{"formula": "4H-SiC", "case": "In-for-C substitution (In_C), 4H structure, defect on C_h with net charge +1 and 2 unpaired electrons, carrier scattering not included, 1e20 defects per cm³", "xc": "r²SCAN + T-matrix and Boltzmann transport", "remark": "this method missed its lab check on dopants that give free carriers; the defect's scattering is probably a little low; leaves out scattering by the defect's spin or reorientation", "mean defect scattering rate of 2 THz phonons [ns⁻¹]": 3.8, "mean defect scattering rate of 3 THz phonons [ns⁻¹]": 550, "mean defect scattering rate of 4 THz phonons [ns⁻¹]": 190, "mean defect scattering rate of 6 THz phonons [ns⁻¹]": 160, "mean defect scattering rate of 8 THz phonons [ns⁻¹]": 210, "mean defect scattering rate of 12 THz phonons [ns⁻¹]": 150}
{"formula": "beta-Ga2O3", "case": "Cu interstitial (Cu_i), q = +1, defect density 1×10²⁰ cm⁻³, without phonon-carrier scattering", "xc": "PBEsol (partly with r²SCAN force constants) + T-matrix and Boltzmann transport", "remark": "the same calculation in r2SCAN missed its lab check on dopants that give free carriers; the defect's scattering is probably a little low", "mean defect scattering rate of 1.5 THz phonons [ns⁻¹]": 3.0, "mean defect scattering rate of 2 THz phonons [ns⁻¹]": 50, "mean defect scattering rate of 3 THz phonons [ns⁻¹]": 62, "mean defect scattering rate of 4 THz phonons [ns⁻¹]": 72, "mean defect scattering rate of 6 THz phonons [ns⁻¹]": 82}